Formula, Symmetry, System, Method, Remark, Result
PuIr₂Si₂, "P4/nmm, tetragonal", "+2.25% strain along [110], no Poisson relaxation", GGA-PBEsol, not the ground state, average DOS within approximately ±0.2 eV of the Fermi level 2.153 states/eV per atom; electron spin polarization in an energy window around EF 76.61 %; max. atomic spin moment ms 4.794 μB; E_strain 7.059 meV per atom; uniaxial stress (tension positive) 5.770 GPa
Y₄Ga₃Sn, "Pmm2, orthorhombic", -, LDA, -, average DOS within approximately ±0.2 eV of the Fermi level 0.791 states/eV per atom
NbAg, "P4/mmm, tetragonal", -, LDA, -, average DOS within approximately ±0.2 eV of the Fermi level 0.929 states/eV per atom; average Fermi velocity 5.379 10⁵ m/s
TaMo₂B₂, "P4/mbm, tetragonal", (001)-plane biaxial strain: +1.6%, r²SCAN, -, average DOS within approximately ±0.2 eV of the Fermi level 0.501 states/eV per atom; mean in-plane stress σ∥ (positive = tensile) 9.374 GPa